Calculations on tetragonal intermetallic Hf₃Pd₁₂Au (space group P4/mmm) with r²SCAN yield an absorption cross section per particle volume (C_abs/V) for a small sphere immersed in water, 400 to 700 nm of 8.8 μm²/μm³ and an absorption cross section per particle volume (C_abs/V) for a small sphere immersed in water, 700 to 1350 nm of 3.9 μm²/μm³.
Calculations on tetragonal intermetallic Nb₂WGa₂ (space group P4/mbm) with r²SCAN yield an unscreened plasma frequency of 2.65 eV, an rms Fermi velocity ⟨v_F²⟩^(1/2) of 3.77 ×10⁵ m/s, an electrical resistivity times electron MFP of 28.3 ×10⁻¹⁶ Ω m², a lowest free-carrier plasma energy of 2.32 eV, a highest plasma frequency ωp in any direction of 2.81 eV and a best-axis ρλ of 26.8 ×10⁻¹⁶ Ω m².
Calculations on tetragonal iron nickel germanide (FeNiGe₄) (space group I4/mcm) with r²SCAN yield a Fe 3d partial density of states at the Fermi level per eV per Fe atom of 0.65, a Ni 3d partial density of states at the Fermi level per eV per Ni atom of 0.39, a Ge 4s partial density of states at the Fermi level per eV per Ge atom of 0.039 and a Ge 4p partial density of states at the Fermi level per eV per Ge atom of 0.18.
With HSE06, we obtain for Zr2RuPdBi2 (space group I-42d) a calculated smallest valence-to-conduction band separation at the same k-point of 1.28 eV, a calculated band gap including spin-orbit coupling of 0.91 eV and a calculated min. direct gap (incl. SOC) of 1.18 eV.
Calculations on PtC4N2H16Cl6 (space group Immm) with r2SCAN+rVV10 yield an effective mass of holes in the a direction of 2.0 mₑ.
With r²SCAN, we obtain for orthorhombic intermetallic Sr₂Ag₃ (space group Cmcm) an average Sr Bader charge of 1.34 e and an average Ag Bader charge of -0.90 e.
Calculations on Ca2IrCu (space group Amm2) with r²SCAN yield a DOS at the Fermi level of 0.37 per eV per atom.
Calculations on RbNpF5 (space group C2/c) with HSE06 yield a calculated Eg of 4.11 eV.
Calculations on rhombohedral Tm₂SiI₂ (space group R-3m) with r2SCAN+rVV10 yield a shortest Tm–Si bond length of 2.83 Å and a shortest Tm–I bond length of 3.10 Å.
Calculations on tetragonal intermetallic PdPtCuAu (space group P4mm) with r²SCAN yield a Pd 4d partial density of states at the Fermi level per eV per Pd atom of 0.84, a Pt 5d partial density of states at the Fermi level per eV per Pt atom of 0.84, a Cu 3d partial density of states at the Fermi level per eV per Cu atom of 0.21 and an Au 5d partial density of states at the Fermi level per eV per Au atom of 0.083.
Calculations on trigonal intermetallic TiNb₄Mo (space group P-3m1) with r²SCAN yield a resistivity–mean free path product along the worst axis of 6.45 ×10⁻¹⁶ Ω m².
Calculations on PbUBr6 (space group C2/c) with r2SCAN+rVV10 yield a uranium site moment of 1.93 μB.